| Compound | Space group | Case | Theory | Result |
|---|---|---|---|---|
| MgGa<sub>2</sub>GeN<sub>4</sub> | I-42m | -1% strain applied along the [001] axis | r2SCAN | lowest optical phonon frequency at Γ (imaginary shown as negative) 208.2 cm^-1 |
| K<sub>2</sub>ZnPbO<sub>4</sub> | P2/m | - | HISS+SOC | lowest optical phonon frequency at Γ (imaginary shown as negative) 85.95 cm^-1 |
| Rb<sub>2</sub>TiCl<sub>6</sub> | R-3 | cell parameters taken from Rb<sub>2</sub>ZrCl<sub>6</sub> | PBEsol | lowest optical phonon frequency at Γ (imaginary shown as negative) 21.83 cm^-1; ε<sub>∞</sub> (isotropic average) 3.192; orientationally averaged refractive index in the long-wavelength limit 1.786; double refraction (n<sub>e</sub> − n<sub>o</sub>) 0.001 |
| Cd<sub>2</sub>TiSe<sub>2</sub>S<sub>2</sub> | Fmm2 | - | r2SCAN | lowest optical phonon frequency at Γ (imaginary shown as negative) 42.93 cm^-1 |
| Li<sub>2</sub>SiSSe<sub>2</sub> | Cmc2<sub>1</sub> | - | PET-OMAD-S (machine-learned potential) | lowest optical phonon frequency at Γ (imaginary shown as negative) 30.72 cm^-1 |
| YAlO<sub>2</sub>S | P4mm | cell parameters taken from BiAlO<sub>2</sub>S | HISS | lowest optical phonon frequency at Γ (imaginary shown as negative) 192.6 cm^-1 |
| Y<sub>2</sub>MgAl | P4/mmm | - | HSE06 | lowest optical phonon frequency at Γ (imaginary shown as negative) 113.7 cm^-1 |
| BaCu<sub>2</sub>O<sub>2</sub> | I4<sub>1</sub>/amd | external pressure of 6 GPa | PBEsol | lowest optical phonon frequency at Γ (imaginary shown as negative) 35.74 cm^-1; directionally averaged lattice thermal conductivity κ<sub>L</sub> at 300 K 2.075 W/mK; κ<sub>lat</sub> ⊥ c at 300 K 2.323 W/mK; phonon thermal conductivity along the c-axis at 300 K 1.581 W/mK; direction-averaged lattice contribution to the thermal conductivity at 300 K with every element isotopically pure 2.081 W/mK |
| Ta<sub>2</sub>Co<sub>3</sub>Cu | R-3m | +2.25% shear deformation between [0001] and [1-100] | PBEsol | lowest optical phonon frequency at Γ (imaginary shown as negative) -84.76 cm^-1 |
| Fr<sub>2</sub>MoAgI<sub>6</sub> | Fm-3m | - | r2SCAN | lowest optical phonon frequency at Γ (imaginary shown as negative) 15.06 cm^-1 |
| CdZn<sub>2</sub>In<sub>2</sub>O<sub>6</sub> | R3m | +3% (11-20) biaxial strain, out-of-plane dimension fixed | PBEsol | lowest optical phonon frequency at Γ (imaginary shown as negative) 45.73 cm^-1 |
| TlSbTeO6 | P312 | +2% biaxial strain in the (0001) plane, other dimensions held | r2SCAN | lowest optical phonon frequency at Γ (imaginary shown as negative) 41.14 cm^-1; ε<sub>∞</sub> (isotropic average) 3.538; orientationally averaged refractive index in the long-wavelength limit 1.881; double refraction (n<sub>e</sub> − n<sub>o</sub>) -0.110 |